PET-MAD-S 1.6 (machine-learned potential) predicts that CaLi4P2 (space group Cmmm) has a mean atomic volume of 18 A^3/atom.
PBE0-1/3 predicts that GaInPSb (space group P2221) has a calculated electronic band gap of 1.5 eV.